Computed values

N substituting for O, with H added, near the a-SiO₂/a-InGaZnO₄ interface, in the amorphous InGaZnO₄, 1.3 Å away from interface 1 | TASK (remark: one site in one model; the glass itself may hold the carrier; the passivant doesn't stay bonded at the defect; includes a wider rearrangement of the stack; an unsure charge correction; the same calculation in HSE06 missed its lab check) | (+6/0) charge transition level above the VBM of amorphous InGaZnO₄: 0.97 eV
Mo_Al defect near the interface between amorphous Al₂O₃ and the amorphous InGaZnO₄ beneath it, a-Al₂O₃ side, 0.6 Å from interface 2, site with 4 O nearest neighbors | HISS (remark: one site in one model; includes a wider rearrangement of the stack; not converged with the cell's size; an unsure charge correction; the same calculation in HSE06 missed its lab check) | (+3/+2) charge transition level above the VBM of amorphous InGaZnO₄: 2.78 eV